DFT results

At the HSE06-D3(BJ)//r2SCAN+rVV10 level, the reaction O-Zr(C5H5)(NMe2)(OH)* + H2O → O-Zr(C5H5)(OH)2* + HNMe2 (co-reactant's ligand exchange; following O-H* + ZrCp(NMe2)3 → O-Zr(C5H5)(NMe2)2* + HNMe2 and then O-Zr(C5H5)(NMe2)2* + H2O → O-Zr(C5H5)(NMe2)(OH)* + HNMe2; the grafted Zr is bonded to one O of the surface) on α-cristobalite SiO2(101) with 4.9 single silanols per nm² (1.63 nm² cell) (remark: not checked against measurements) shows an adsorption energy before reaction (negative if bound) of -0.72 eV, a reaction energy (from the separated reactants to the separated products) of -0.51 eV, a reaction energy (from the separated reactants to the adsorbed products, before desorption) of -1.25 eV and a desorption energy of the gaseous product of 0.74 eV. According to HSE06-D3(BJ)//r2SCAN+rVV10, the etch step (*Si)3SiBr + H2O(g) → (*Si)3Si(OH) + HBr(g) (H2O replacing Br) on Br/Si(111) at a coverage of one Br on every top-layer Si atom (cell area 1.15 nm²) (remark: not checked against measurements) has an adsorption energy before reaction (negative if bound) of -0.15 eV, a reaction energy (from the separated reactants to the separated products) of 0.27 eV, a reaction energy (from the separated reactants to the adsorbed products, before desorption) of -0.07 eV and a desorption energy of the gaseous product of 0.34 eV.